{"compound": "GaInSc3N5", "space_group": "R3m, No. 160", "method": "GGA-PBEsol", "K0 [GPa]": 208}
{"compound": "YAlCO", "space_group": "R-3m", "method": "GGA-PBEsol", "K0 [GPa]": 162}
{"compound": "CoLaAs", "space_group": "I4_1md, No. 109", "method": "SevenNet-l3i5 (machine-learned potential)", "K0 [GPa]": 91}
{"compound": "Nb5Ta2", "space_group": "I4/mmm, No. 139", "method": "GGA-PBEsol", "K0 [GPa]": 190}
{"compound": "Y2Sc2CSn2", "space_group": "I4/mmm, No. 139", "method": "PET-OMAD-S (machine-learned potential)", "K0 [GPa]": 74}
{"compound": "magnesium gallium oxide (MgGa2O4)", "space_group": "Cmcm, No. 63", "experiment": "MgGa2O4 (spinel, Fd-3m): bulk modulus 192 GPa (derived from measured elastic constants)", "method": "GGA-PBEsol", "K0 [GPa]": 190}
{"compound": "BiSnF5", "space_group": "C2/c, No. 15", "method": "GGA-PBEsol", "K0 [GPa]": 24}
{"compound": "half-Heusler IrNbGe", "method": "GGA-PBEsol", "K0 [GPa]": 208}